Computed values

## tetragonal BaBiF6 (P42/mcm)
r2SCAN results
calculated least direct gap: 0.63 eV
calculated band gap with spin-orbit coupling: 0.63 eV

## monoclinic Ba5V5O14 (C2/m)
HSE06 results
calculated least direct gap: 1.04 eV

## Ruddlesden–Popper Sr3Ti2O7, structure relaxed at the r²SCAN level
evGW0 results
calculated least direct gap: 4.39 eV

## orthorhombic Rb2PtAs2 (Cmcm)
GW (G0W0@r²SCAN) results
calculated least direct gap: 1.36 eV
calculated band gap with spin-orbit coupling: 1.35 eV
calculated least direct gap with spin-orbit coupling: 1.36 eV